Calculations on the etch step (*O)SiF3 + HBr(g) → *OH + SiBrF3(g) (HBr breaking the last Si-O back bond; once the site has reacted with 1 HF) on α-quartz SiO2(0001) surface with 9.7 geminal OH groups per nm² (1.44 nm² cell) with transition-state theory on HSE06-D3(BJ)//r²SCAN+rVV10 (remark: r2SCAN+rVV10 missed its lab check on barriers) yield a log10 of the reaction rate per free site in s⁻¹ from the gas phase at 1 Torr and 25 °C of -21.9, a log10 of the reaction rate per free site in s⁻¹ from the gas phase at 1 Torr and 250 °C of -11.6, a log10 of the reaction rate per free site in s⁻¹ from the gas phase at 1 Torr and 600 °C of -6.1, a log10 k (k in s⁻¹, reaction from the adsorbed state, 25 °C) of -15.6 and a log10 k (k in s⁻¹, reaction from the adsorbed state, 250 °C) of -3.7.

Calculations on the etch step (*Si)GeHF2 + HCl(g) → *SiH + GeHClF2(g) (HCl breaking the last Ge-Si back bond) on H-terminated Si(111) (one H per surface Si atom) (1.15 nm² cell) with transition-state theory on HSE06-D3(BJ)//r²SCAN+rVV10 with a ωB97M-V cluster correction (remark: r2SCAN+rVV10 missed its lab check on barriers) yield a log10 of the reaction rate per free site in s⁻¹ from the gas phase at 1 Torr and 25 °C of -26.4, a log10 of the reaction rate per free site in s⁻¹ from the gas phase at 1 Torr and 250 °C of -14.0, a log10 of the reaction rate per free site in s⁻¹ from the gas phase at 1 Torr and 600 °C of -7.3, a log10 k (k in s⁻¹, reaction from the adsorbed state, 25 °C) of -20.9 and a log10 k (k in s⁻¹, reaction from the adsorbed state, 250 °C) of -6.9.